Computed values

Zr (zirconium) in P63/mmc, Cu substituting for Zr at the I2 intrinsic stacking fault on (0001) | RPBE on r²SCAN geometries (remark: not checked against measurements) | E_seg at the site nearest the fault plane, negative for binding -0.008 eV | ΔE_seg (most favorable site near the fault, negative = segregation favored) -0.110 eV
(110) silicon with HfO2 over an interlayer of SiO2, Si atom (bonded to 4 Si at 2.35 to 2.38 Å; 2.6 Å into the Si from the Si/SiO2 interface at the channel's lower face) in a stack | HSE06 ΔSCF (remark: atoms' shifts narrowly missed their lab check; one small model of the interface; the frozen core made Si's shifts 12% too large in test molecules) | Si 2p core-level shift with respect to the mean binding energy in the silicon interior -0.01 eV